DFT results

According to r2SCAN, ZnAlAsS (Pca21) has an enthalpy of formation of -0.80 eV per atom.
At the r2SCAN level, BeAl2SnN4 (I-42m) shows an enthalpy of formation of -1.01 eV per atom.
According to r2SCAN, Zr2ZnGa5 (I4/mmm) has an enthalpy of formation of -0.51 eV per atom.
At the r²SCAN+rVV10 level, Cs2WO4 (Cmcm) shows an enthalpy of formation of -2.32 eV per atom.